Simulation summary

1. gaseous i-C3F7, name: heptafluoroisopropyl radical: G0W0@ωB97X-D3(BJ)//ωB97X-D3(BJ) (remark: not checked against measurements) ionisation energy of occupied level 1, counted from the highest, degenerate levels grouped 11.0 eV, ionisation energy of occupied level 2, counted from the highest, degenerate levels grouped 14.5 eV, ionisation energy of occupied level 3, counted from the highest, degenerate levels grouped 16.0 eV, ionisation energy of occupied level 4, counted from the highest, degenerate levels grouped 16.4 eV, ionisation energy of occupied level 5, counted from the highest, degenerate levels grouped 16.8 eV, ionisation energy of occupied level 6, counted from the highest, degenerate levels grouped 17.6 eV
2. Si, carbon–carbon defect pair (C_Si–C_Si), spin magnetic moments of 1 and 0 μB in charge states -1 and -2, respectively: HISS (remark: the pair isn't bound at some charges; such values missed their lab check) ΔE_rel at q = -1, initial geometry q = -2 0.16 eV, Huang-Rhys parameter for charge state -1, from the relaxed geometry of charge state -2 4.3, effective vibrational quantum ħΩ at charge -1 along the generalized coordinate Q between charge states -1 and -2 38 meV, ΔE_rel at q = -2, initial geometry q = -1 0.18 eV, Huang-Rhys parameter for charge state -2, from the relaxed geometry of charge state -1 4.2, effective vibrational quantum ħΩ at charge -2 along the generalized coordinate Q between charge states -1 and -2 41 meV
3. (001) SnF₄, reaction Sn(PEt3)* + PEt3(g) → Sn(PEt3)2* at a top Sn atom (originally bonded to 6 F), A = 1.65 nm² per surface cell: rev-vdW-DF2//r2SCAN+rVV10 (remark: not checked against measurements; a state may be metastable) reaction energy of ligand uptake 0.24 eV
4. m-ZrO₂, calcium–fluorine defect pair (Ca_Zr–F_O), charge -1, on the O site with 3 Zr at 2.05 to 2.16 Å, atom: F with 2 Zr at 2.11 to 2.24 Å, 1 Ca at 2.24 Å and 2 O at 2.50 to 2.63 Å, part of the defect: r2SCAN meta-GGA ground-state partial charge on fluorine from Bader analysis -0.80 e
5. F_ad on the S-terminated surface of free-standing monolayer WSSe (Janus 2H): dielectric-dependent range-separated hybrid r2SCAN (remark: such values missed their lab check) donor level (0/+1) above E_v 0.98 eV, donor level (0/+1) below E_c 1.78 eV, ε(+1/0) − E_vac -5.13 eV, acceptor level (-1/0) above E_v 1.61 eV, acceptor level (-1/0) below E_c 1.15 eV, ε(0/-1) − E_vac -4.51 eV
6. a-Al₂O₃ (7.2 F/nm²), surface Al atom (bonded to F and 4 O, and to F of the adsorbate; 1.9 Å below the adsorbate-free surface's top heavy atom) beside intact adsorbed hexafluorobutadiene, at a coverage of 0.90/nm²: r2SCAN ΔSCF on r2SCAN+rVV10 geometries (remark: its lab check passed, but had no case like this; one small patch, and a learned potential made the glass; the surface is metastable, as it has a lower form) ΔBE(Al 2p3/2) vs. the substrate peak 0.88 eV, ΔBE_initial(Al 2p3/2) vs. substrate peak 0.71 eV, final-state relaxation term in BE(Al 2p3/2) − BE(substrate Al 2p3/2) 0.17 eV
7. 4H-SiC, yttrium-for-silicon substitution (Y_Si), 1×10²⁰ neutral defects per cm³ on Si k sites of the 4H polytype, 1 unpaired electron each, orientationally averaged: r2SCAN + T-matrix and Boltzmann transport (remark: this method missed its lab check; leaves out scattering by the defect's spin or reorientation; rough, as its electronic state depends on the k-points) κ_lat(200 K) 197 W/m·K, κ_lat(400 K) 109 W/m·K, κ_lat(600 K) 79.3 W/m·K
8. a (110) superlattice of perovskite SrTiO3 and SrHfO3, 1 and 3 cation planes in turn, stress-free: r2SCAN+rVV10 (remark: not checked against measurements) E − 0.25 E(perovskite SrTiO₃) − 0.75 E(perovskite SrHfO₃) 50.8 meV per formula unit
9. interstitial O near the interface of Al2SiO5 on GaN(0001), 0.0 Å into the amorphous Al2SiO5 from interface 2, the N face, (000-1), of GaN against Al2SiO5, bonded to 1 Al + 3 Ga at charge +2, bonded to 1 Ga + 2 Si at charge -2: HSE06 hybrid DFT (remark: one site in one model; its depth differs with its charge; this method missed its lab check) effective correlation energy U_eff at charge state 0 2.73 eV
10. oxygen-transfer redox reaction CuI(g) + N₂O(g) → CuOI(g) + N₂(g): transition-state theory with Eckart tunneling on r2SCAN-D4//ωB97X-D3(BJ) (remark: the same calculation in ωB97M-V missed its lab check on rates; spin-contaminated; a lower saddle may exist; needs a change of spin, so may be far slower; a far lower saddle may exist) log10 of the HPL rate coefficient (cm³ molecule⁻¹ s⁻¹) on the singlet PES at 100 °C -20.2, log10 of the HPL rate coefficient (cm³ molecule⁻¹ s⁻¹) on the singlet PES at 200 °C -18.5, log10 of the HPL rate coefficient (cm³ molecule⁻¹ s⁻¹) on the singlet PES at 300 °C -17.3, log10 of the HPL rate coefficient (cm³ molecule⁻¹ s⁻¹) on the singlet PES at 400 °C -16.5
11. monoclinic HfO2 (space group P21/c), C on O's site next to Y on Hf's site, charge +2, spin 1/2, on the O site with 3 Hf at a mean 2.08 Å, about C1 symmetry, nucleus: O with 1 C at 1.37 Å, 1 Hf at 2.12 Å and 1 Y at 2.29 Å, 1.37 Å from the atom with the most spin: DD-PBE0 on HSE06 geometries ¹⁷O isotropic hyperfine coupling constant -13.1 MHz, ¹⁷O anisotropic hfi parameter (A∥ − a)/2 -21.3 MHz, ¹⁷O NQCC -7.68 MHz, spin density integrated over the atom's Voronoi cell 0.122 electrons
12. non-crystalline In–Ga–Zn oxide with [In]:[Ga]:[Zn] = 3:2:1, Ga atom (with a share of the trapped electrons; neighbours O at 1.89, 1.90 and 1.93 Å; nearest metal Zn at 2.53 Å; 1.65 Å from the defect) at an O vacancy (charge 0; the missing O was bonded to 1 In, 1 Ga and 1 Zn; nearest metals Zn at 1.5 Å, Ga at 1.7 Å, In at 2.5 Å, In at 3.1 Å and Ga at 3.4 Å): r2SCAN meta-GGA (remark: not checked against measurements; a learned potential made the glass; with the core hole its sign may differ) Ga 1s binding energy shift without final-state effects, relative to the Ga average in the defect-free film 0.04 eV, Ga 1s binding energy shift in the initial-state approximation, relative to the same atom without the defect 0.12 eV
13. bare α-quartz SiO2(0001), closed by siloxane bridges, C atom (in C3H8N; bonded to 2 H, C and N) of the adsorbed product of the step Hf(NEtMe)4 → Hf(NEtMe)3* + NEtMe*, coverage 0.70 per nm²: HSE06 ΔSCF on r2SCAN+rVV10 geometries (remark: not checked against measurements; the product may have lower forms) C 1s core-level shift with respect to C bound to 2 H, N and C in gaseous TEMAH 0.85 eV
14. In-Ga-O in the amorphous phase (In:Ga at. ratio 1:1), O atom (bonded to 2 In and 2 Ga; 3.29 Å from the defect) at an O vacancy with one H 3.2 Å away (charge -1; as H on metal; the missing O was bonded to 3 In and 1 Ga; the metals nearest to the vacant site are Ga at 1.7 Å, In at 1.8 Å, In at 2.5 Å, Ga at 3.6 Å and Ga at 3.7 Å): HSE06 on r2SCAN geometries (remark: such values missed their lab check; a learned potential made the glass; metals trap two of the electrons, and in HSE06 such forms are almost never as stable as charge +1) ¹⁷O quadrupole coupling C_Q (eQV_zz/h) 2.56 MHz
15. polar orthorhombic Hf₀.₅Zr₀.₅O₂ (space group 29) with cation-site Ba at 3.12% and compensating O vacancies on 1.56% of the O sublattice, coherent with the (001) plane of the polar phase at -2% biaxial strain, in its own most stable orientation, one SQS supercell (Zr₁₆Hf₁₅BaO₆₃): DFT (PBEsol) (remark: not checked against measurements) energy referenced to the polar Pca21 film -22.2 meV per formula unit
16. amorphous HfO₂/monolayer MoS₂ stack, Hf atom (bonded to 5 O at 1.90 to 2.12 Å; 2.2 Å from the defect's centre; 5.2 Å into the amorphous HfO2 from the interface) at an O vacancy (charge +2; 3.1 Å into the amorphous HfO2 from the interface) in a stack: HSE06 ΔSCF on HSE06+D3(BJ) geometries (remark: atoms' shifts narrowly missed their lab check; one small model of the interface; the frozen core made Hf's shifts 21% too large in test molecules) Hf 4f BE shift (reference: mean peak position inside the amorphous HfO₂, defect absent) 0.74 eV
17. reactant complex of the gas-phase insertion SiH(N(CH3)2)3 + SiF2 → CH3N(CH3)Si(N(CH3)2)(SiHF2)N(CH3)CH3, 2S+1 = 1: r2SCAN-D4//ωB97X-D3(BJ) (remark: not checked against measurements) relative enthalpy ΔH at 298 K (isolated reactants taken as zero) -71.7 kJ mol⁻¹
18. aqueous-phase attack of the OH⁻ ion that cleaves the Si–N bond of SiF₃-N(SiH₃)₂ (a cluster representing silicon nitride), with 4 extra explicit water molecules and 1 M etchant, via an associative route: LC-ωPBE-D3(BJ)/SMD//B3LYP-D4 (remark: this method missed its lab check; ωB97M-V's Si-N barriers are far below those from measured etch rates) Gibbs free energy of activation ΔG‡ at 25 °C for the greatest climb from the reactants or any previously reached minimum 76.7 kJ mol⁻¹, lg(k/s⁻¹) per bond from Eyring theory at 25 °C and c(etchant) = 1 mol/L -0.6
19. AlAs (space group #216), interstitial H at the As core of the 90° Shockley partial, Burgers vector 1/6⟨112⟩, line along ⟨110⟩, glide plane (111), core structure: glide set, with the double-period reconstruction, one defect per 16.1 Å of line: HSE06 on r2SCAN geometries (remark: the same calculation in r2SCAN missed its lab check in Si; includes the potential of a charged line, which depends on the cell) defect–dislocation binding energy for q = -1, positive for attraction 1.28 eV, defect–dislocation binding energy for q = +1, positive for attraction 0.04 eV
20. GaAs (F-43m) with Sc on 1.56% of the Ga sites (3.4×10²⁰ cm⁻³), periodic array of neutral dopants, at the undoped r2SCAN lattice, no spin-orbit coupling: TASK on r2SCAN geometries (remark: not checked against measurements) ⟨E⟩ − E_VBM of the lowest Sc d conduction-band level 2.30 eV, E_min(Sc d, CB) − E_VBM 2.15 eV, lowest Sc d conduction-band resonance, upper edge above the VBM 2.41 eV, electron filling of the lowest Sc d-derived level in the conduction band 0.0 %, localisation on the Sc atom of the lowest Sc d band in the conduction band 59 %
21. non-crystalline In–Ga–Zn oxide with [In]:[Ga]:[Zn] = 2:1:3, O atom (bonded to 3 In, 1 Ga and 1 Zn; to 2 In and 1 Ga without the defect; 3.88 Å from the defect) at an O vacancy (charge +2; the missing O was bonded to 3 In and 1 Zn; nearest metals In at 2.1 Å, In at 2.4 Å, In at 2.7 Å, Zn at 2.8 Å and Zn at 3.4 Å): r2SCAN meta-GGA (remark: not checked against measurements; a learned potential made the glass; includes a lasting rearrangement of the glass; without the cell's charged background, about 0.2 eV higher per unit of positive charge; with the core hole its sign may differ) O 1s binding energy shift without final-state effects, relative to the O average in the defect-free film -0.47 eV, O 1s binding energy shift in the initial-state approximation, relative to the same atom without the defect 0.27 eV
22. the reaction AlH(CH3)F* → Al(CH3)F* + H* on Al/Ru-terminated RuAl(110): harmonic transition-state theory on rev-vdW-DF2 (remark: this method missed its lab check on barriers) log10 k_f(200 °C) in s⁻¹ 12.0, log10 k_f(300 °C) in s⁻¹ 12.2, log10 k_f(400 °C) in s⁻¹ 12.4, log10 of the reverse rate coefficient in s⁻¹ per surface site at 300 °C, for unit coverages of the reacting species 13.1, log10 of the probability of reaction per surface impingement from the gas at 300 °C 0.0
23. ordered Hf₀.₅Zr₀.₅O₂ (space group #7), gallium–vacancy defect pair (Ga_Hf–V_O), at an O site coordinated by 2 Hf and 1 Zr (mean distance 2.11 Å), magnetic moment 1 μB in charge state 0 and 0 μB in charge state -1: HISS (remark: one charge is never the lowest (negative U); this method missed its lab check) acceptor level (-1/0) above E_v 4.00 eV, acceptor level (-1/0) below E_c 2.50 eV
24. bare ZnO(101̄0) in the wurtzite structure, ordered monolayer of the thiol C11H24OS (R-SH → RS* + H*, R = 11-hydroxyundecyl, H* on a surface anion), surface density 3.98 molecules per nm², 2 in each cell: BEEF-vdW on rev-vdW-DF2 geometries (remark: not checked against measurements) monolayer formation energy per molecule from the uncoated substrate and the vapor (negative values favorable) -2.34 eV
25. CuAu-ordered Ga₀.₅Al₀.₅As (space group #115), selenium-for-arsenic substitution (Se_As), atomically ordered alloy: DD-RSH-CAM (remark: this method missed its lab check) lower end of the stable charge-state range 0.00 e
26. ordered ZnSe₀.₂₅S₀.₇₅ (space group #215), interstitial magnesium atom (Mgᵢ), ordered alloy, under the most favorable growth conditions for the defect, Δμ_Mg = -1.39 eV relative to the elemental phase: r2SCAN with HSE06 band edges (remark: a lower state may be missing; not checked against measurements) formation energy E_f of the defect with charge +2 for a Fermi level at the top of the valence band -1.02 eV, formation energy E_f of the defect with charge +1 for a Fermi level at the top of the valence band 1.42 eV, formation energy E_f of the defect with charge -1 for a Fermi level at the top of the valence band 7.78 eV, formation energy E_f of the defect with charge -2 for a Fermi level at the top of the valence band 10.83 eV, formation energy with the Fermi level at midgap 2.01 eV
27. H interstitial in amorphous In-W-O (In:W = 5:1), simulation cell of 165 atoms, sample ID 6: DD-PBE0 (remark: a learned potential made the glass; the activation energy is too high, to judge by measurements on In-Ga-Zn oxides) long-range migration enthalpy E_m from the ground-state site, q = +1 1.59 eV
28. tetragonal perovskite PbTiO₃, platinum-for-lead substitution (Pt_Pb): HSE06 hybrid DFT (remark: a further charge may be stable) lower end of the stable charge-state range 0.00 e
29. WC (space group #187), WC structure, under uniaxial tensile stress along [0001]: DFT (PBEsol) (remark: the same calculation in r2SCAN missed its lab check; in r2SCAN an instability sets in before the peak) ideal strength in tension (first peak of the true stress vs. strain curve) 109.5 GPa
30. Ga-Zn-O in the amorphous phase (Ga:Zn at. ratio 1:1), O atom (bonded to 2 Ga and 1 Zn; 2.78 Å from the defect) at interstitial H (charge -1; as H on metal; nearest metals Ga at 1.6 Å, Zn at 2.1 Å, Ga at 2.9 Å, Zn at 3.0 Å and Zn at 3.3 Å): r2SCAN meta-GGA (remark: such values missed their lab check; a learned potential made the glass; usually not the lowest form at this charge) ¹⁷O quadrupole coupling C_Q (eQV_zz/h) 5.97 MHz, electric field gradient asymmetry parameter 0.41
31. Mg substituting for W in free-standing monolayer 2H-WSe₂: HSE06 hybrid DFT (remark: a charge is only barely stable; such values missed their lab check) donor level (0/+1) above E_v 0.10 eV, donor level (0/+1) below E_c 1.97 eV, ε(+1/0) − E_vac -5.37 eV
32. GaN (space group #186), cleavage through a sheet of Y on Ga sites in the (10-10) plane, wurtzite, 1.51 Y atoms/nm² (1 per 4 primitive surface cells), charge-neutral supercell, cleaved across an interlayer spacing of 1.84 Å, both faces terminated by Ga and N, Y at the relaxed surface after cleavage: r2SCAN meta-GGA QTAIM atomic charge q(Y) 2.00 e, minimum Y-N distance 2.095 angstrom, height of yttrium relative to the outermost substrate atom 0.41 angstrom